DFT results

| compound | system | functional | remark | result |
|---|---|---|---|---|
| first reaction intermediate formed when the HF2⁻ ion cleaves the Ga-N bond of Ga(OH)2(H2O)-NHGa(OH)2(H2O) (a model cluster for GaN) in aqueous solution | 3 further explicit waters, etchant at 1 mol/L, a path on which the metal first binds the new group; at this point: with the bond whole and a new group other than water on the metal | ωB97M-V/SMD//B3LYP-D4 | - | Ga-N Wiberg bond order (bond to the leaving group) 0.54; IAO charge on the central Ga atom 1.39 e; leaving N atom charge (IAO) -0.96 e; Ga–F Wiberg index for the newly created bond 0.54 |
| the first transition state in the aqueous cleavage of the Ga-N bond of Ga(OH)2(H2O)-NHGa(OH)2(H2O) (a cluster model of GaN) by HF2⁻ with NH4⁺ | 3 further explicit waters, etchant at 1 mol/L, its parts already together, a path on which the metal first binds the new group; at this point: Ga-F forms | ωB97M-V/SMD//B3LYP-D4 | - | Ga-N Wiberg bond order (bond to the leaving group) 0.54; IAO charge on the central Ga atom 1.35 e; leaving N atom charge (IAO) -0.95 e; Wiberg bond index of the forming Ga–F bond 0.17 |
| intermediate (IM) on the aqueous-phase pathway for Ga–N bond breaking by HF in the Ga(OH)2(H2O)-NHGa(OH)2(H2O) cluster model of GaN | 3 further explicit waters, etchant at 1 mol/L, a path on which the metal first binds the new group; at this point: with the bond whole and a new group other than water on the metal | ωB97M-V/SMD//B3LYP-D4 | - | Ga-N Wiberg bond order (bond to the leaving group) 0.53; IAO charge on the central Ga atom 1.36 e; leaving N atom charge (IAO) -0.95 e; Ga–F Wiberg index for the newly created bond 0.46 |
| second saddle point along the reaction path for Ga–N bond rupture by HF in water-solvated Ga(OH)2(H2O)-NHGa(OH)2(H2O) (cluster model for GaN) | 3 further explicit waters, etchant at 1 mol/L, a path on which the metal first binds the new group; at this point: Ga-N breaks | ωB97M-V/SMD//B3LYP-D4 | - | Ga-N Wiberg bond order (bond to the leaving group) 0.10; IAO charge on the central Ga atom 1.37 e; leaving N atom charge (IAO) -0.98 e |
| the second transition state in the aqueous cleavage of the Ga-N bond of Ga(OH)2(H2O)-NHGa(OH)2(H2O) (a cluster model of GaN) by two HF | 3 further explicit waters, etchant at 1 mol/L, its parts already together, a path on which the metal first binds the new group; at this point: Ga-F forms | ωB97M-V/SMD//B3LYP-D4 | - | Ga-N Wiberg bond order (bond to the leaving group) 0.53; IAO charge on the central Ga atom 1.35 e; leaving N atom charge (IAO) -0.95 e; Wiberg bond index of the forming Ga–F bond 0.16 |
| second transition state in the aqueous oxidation of the Ga-N bond of Ga(OH)2(H2O)-NH2 (a cluster model of GaN) by H2O2 | 3 further explicit waters, etchant at 1 mol/L, multistep oxidation; at this point: N-O forms, Ga-N breaks, O-O breaks and H transfer | ωB97M-V/SMD//B3LYP-D4 | probably too high, as this functional overestimates saddles with a long O-O bond | Ga-N Wiberg bond order (bond to the leaving group) 0.09; IAO charge on the central Ga atom 1.34 e; leaving N atom charge (IAO) -0.68 e |
| transition state in the aqueous cleavage of the Ga-N bond of Ga(OH)2(H2O)-NHGa(OH)2(H2O) (a cluster model of GaN) by OH⁻ | 3 further explicit waters, etchant at 1 mol/L, hydrolysis; at this point: Ga-N breaks | ωB97M-V/SMD//B3LYP-D4 | - | Ga-N Wiberg bond order (bond to the leaving group) 0.14; IAO charge on the central Ga atom 1.30 e; leaving N atom charge (IAO) -0.98 e |
| second saddle point along the reaction path for Ga–N bond rupture by H3PO4 in water-solvated Ga(OH)2(H2O)-NHGa(OH)2(H2O) (cluster model for GaN) | 3 further explicit waters, etchant at 1 mol/L, a path on which the metal first binds the new group; at this point: Ga-N breaks and H transfer | ωB97M-V/SMD//B3LYP-D4 | - | Ga-N Wiberg bond order (bond to the leaving group) 0.08; IAO charge on the central Ga atom 1.36 e; leaving N atom charge (IAO) -0.99 e |
| GaN model cluster Ga(OH)2(H2O)-NH2 at the first transition state of its gallium–nitrogen bond cleavage by HF in aqueous medium | 3 further explicit waters, etchant at 1 mol/L, a path on which the metal first binds the new group; at this point: Ga-F forms and 3 H transfers | ωB97M-V/SMD//B3LYP-D4 | - | Ga-N Wiberg bond order (bond to the leaving group) 0.42; IAO charge on the central Ga atom 1.32 e; leaving N atom charge (IAO) -0.78 e; Wiberg bond index of the forming Ga–F bond 0.21 |
| second transition state in the aqueous cleavage of the Ga-N bond of Ga(OH)2(H2O)-NHGa(OH)2(H2O) (a cluster model of GaN) by HO2⁻ (keeping its O-O bond) | 3 further explicit waters, etchant at 1 mol/L, a path on which the metal first binds the new group; at this point: Ga-N breaks | ωB97M-V/SMD//B3LYP-D4 | - | Ga-N Wiberg bond order (bond to the leaving group) 0.11; IAO charge on the central Ga atom 1.32 e; leaving N atom charge (IAO) -1.00 e |
| first intermediate in the aqueous cleavage of the Ga-N bond of Ga(OH)2(H2O)-NHGa(OH)2(H2O) (a cluster model of GaN) by HF2⁻ with NH4⁺ | 3 further explicit waters, etchant at 1 mol/L, its parts already together, a path on which the metal first binds the new group; at this point: with the bond whole and a new group other than water on the metal | ωB97M-V/SMD//B3LYP-D4 | - | Ga-N Wiberg bond order (bond to the leaving group) 0.51; IAO charge on the central Ga atom 1.38 e; leaving N atom charge (IAO) -0.96 e; Ga–F Wiberg index for the newly created bond 0.56 |
| GaN model cluster GaCl2(H2O)-NH2 at the first transition state of its gallium–nitrogen bond cleavage by HCl in aqueous medium | 3 further explicit waters, etchant at 1 mol/L, its parts already together, a path on which the metal first binds the new group; at this point: Ga-Cl forms | ωB97M-V/SMD//B3LYP-D4 | - | Ga-N Wiberg bond order (bond to the leaving group) 0.51; IAO charge on the central Ga atom 0.99 e; leaving N atom charge (IAO) -0.78 e; Wiberg bond index of the forming Ga–Cl bond 0.30 |
| Ga(OH)2(H2O)-NHGa(OH)2(H2O) dissolved in water | before any attack on the bond shown by the dash, its lowest tautomer has a proton moved | ωB97M-V/SMD//B3LYP-D4 | - | Ga-N Wiberg bond order (bond to the leaving group) 0.54; IAO charge on the central Ga atom 1.39 e; leaving N atom charge (IAO) -0.96 e; HOMO level -10.765 eV; LUMO energy (may be a diffuse state) 0.337 eV |
| second transition state in the aqueous cleavage of the Ga-N bond of Ga(OH)2(H2O)-NHGa(OH)2(H2O) (a cluster model of GaN) by HF2⁻ with NH4⁺ | 3 further explicit waters, etchant at 1 mol/L, its parts already together, a path on which the metal first binds the new group; at this point: Ga-F forms | ωB97M-V/SMD//B3LYP-D4 | - | Ga-N Wiberg bond order (bond to the leaving group) 0.56; IAO charge on the central Ga atom 1.39 e; leaving N atom charge (IAO) -0.96 e; Wiberg bond index of the forming Ga–F bond 0.10 |